formula; symmetry; system; functional; remark; result
Hg3As4O12Cl2; P-1; -; r2SCAN+rVV10; -; bulk modulus 44 GPa
Li₂BON; No. 59; -; HSE06; -; calculated band gap 4.91 eV
Mo₆Zn₇O₂₄; No. 2; -; r2SCAN+U; -; "density 4.61 g/cm³; energy above competing phases 65 meV/atom"
TaNb2N5; Cmcm; -; G0W0 from r2SCAN (with r2SCAN's spin-orbit coupling added); -; "calculated least direct gap by G0W0 with spin-orbit coupling 1.84 eV; calculated excess of the least direct gap over the band gap by G0W0 with spin-orbit coupling 0.24 eV"
RuCu₃O₄; No. 58; -; r2SCAN; -; volume 11.6 Å³/atom
CoMgCuO₃; No. 11; spin-unpolarized; r2SCAN+U; -; formation energy -1.69 eV/atom
TaCoZn₃N₄; No. 111; -; r2SCAN; -; net magnetic moment 0.00 μB/atom
MnGaB; Cmmm; -; r2SCAN; -; "density 6.43 g/cm³; energy above competing phases 86 meV/atom; states at Fermi level 0.27 per eV per atom"
CrAuCuO₅; No. 67; -; r2SCAN+U; -; calculated least direct gap 1.39 eV
Ni₄Ta₂Ca; No. 123; -; r2SCAN; the magnetic order is undecided; net magnetic moment 0.01 μB/atom
AgMnSbO4F2; P-1; -; r2SCAN+U+rVV10; the magnetic order is undecided; "largest atomic moment 2.57 μB; magnetisation 0.09 T; size of the spin polarisation at Fermi level 40 %; lead of parallel spins over the best other order -5 meV per magnetic atom"
Sc2TiMn3Si3; Amm2; -; r2SCAN; -; "shear modulus 75 GPa; Young's modulus 179 GPa"
Hg₃As₄O₁₂I₂; No. 2; -; r2SCAN+rVV10; -; volume 16.4 Å³/atom
PdZrSi; No. 62; -; r2SCAN; -; "density 7.61 g/cm³; energy above competing phases -110 meV/atom; cohesive energy 5.86 eV/atom; states at Fermi level 0.07 per eV per atom"
Ge₃MoN₄; No. 187; -; r2SCAN; -; volume 14.3 Å³/atom
CrVSbTe3; Pnma; -; r2SCAN+rVV10; -; "density 6.50 g/cm³; cohesive energy 3.51 eV/atom; states at Fermi level 0.205 per eV per atom"